Computed values

| Formula | Symmetry | Method | Remark | ΔH_f [eV per atom] |
|---|---|---|---|---|
| Sr2PtIn6 | P-3m1 | r2SCAN+SOC | doubtful: it includes the strain energy of another functional's geometry | -0.52 |
| ordered ScSe0.5S0.5 | R3m | PET-OMat-S (machine-learned potential) | - | -1.76 |
| CoRu3Ni2Ga6 | I4mm | TM | doubtful: it includes the strain energy of another functional's geometry | -0.43 |
| Mg2Mo4NiRh5 | I4/mmm | DFT-PBEsol | - | -0.22 |
| SrLaO4 | C2/m | optB88-vdW | - | -2.72 |
| W4S6TeSe | Pm | rev-vdW-DF2 | - | -0.77 |
| ordered Mg0.125Zn0.875S0.125Se0.875 | Cm | DFT-PBEsol | - | -0.75 |
| ordered In0.6Ga0.4P0.2As0.8 | Cm | DFT-PBEsol | - | -0.24 |
| La4Pd2Sn5 | C2/m | vdW-DF-C09 | doubtful: it includes the strain energy of another functional's geometry | -0.86 |
| TiTaW2 | Imm2 | PET-OMat-S (machine-learned potential) | - | -0.06 |
| ordered Sc2Si0.5Ge1.5O7 | R-3m | DFT-PBEsol | - | -2.82 |
| Ag4CdGe2S7 | Cc | r2SCAN+rVV10 | doubtful: it includes the strain energy of another functional's geometry | -0.42 |
| InSb3Te6 | Pm | r2SCAN+D4 | doubtful: it includes the strain energy of another functional's geometry | -0.20 |
| PtAuAg10 | Cm | DFT-r2SCAN | doubtful: it includes the strain energy of another functional's geometry | -0.02 |
| ZrAgAl | P-6m2 | DFT-r2SCAN | - | -0.33 |
| ScNi2Ge2 | I4/mmm | BEEF-vdW | doubtful: it includes the strain energy of another functional's geometry | -0.53 |
| MnFe3PdNi5 | Pmm2 | DFT-r2SCAN | doubtful: it relaxed to a cell whose proportions differ from the given one's by over 8% | -0.10 |
| In2GaAs2Sb | I-4m2 | DFT-r2SCAN | - | -0.30 |
| PtCo2CuAl4 | I4/mmm | DFT-r2SCAN | - | -0.60 |
| Sr2Nb2O7 | C2/m | SevenNet-0 (machine-learned potential) | - | -2.87 |
| Li2CdLa3Pd3 | Amm2 | DFT-PBEsol | - | -0.56 |
| Ba2AuCu | R3m | r2SCAN+D4 | - | -0.35 |
| Sb2AsTeS | C2/m | r2SCAN+D3(BJ) | - | -0.15 |
| ordered Mg0.5Zn0.5S0.5Se0.5 | Cm | DFT-HSE06 | - | -1.18 |
| K2Cu3Ge5O14 | P-1 | SevenNet-0 (machine-learned potential) | - | -1.47 |
| SnGeO4 | I41md | r2SCAN+D3(BJ) | - | -1.85 |
| Ca3ZnCd3 | Imm2 | optB88-vdW | - | -0.37 |
| FrMnBr3 | P63/mmc | DFT-PBEsol | not the ground state | -1.30 |
| YNiAl5 | P4/mmm | DFT (LDA) | - | -0.50 |
| ordered Mg2PtIn0.5Al0.5 | P-6m2 | DFT-r2SCAN | - | -0.66 |
| Hg2MgO3 | Cmc21 | revTPSS | doubtful: it includes the strain energy of another functional's geometry | -0.98 |
| Sc4Mn4PbSi3 | I4mm | r2SCAN+rVV10 | - | -0.54 |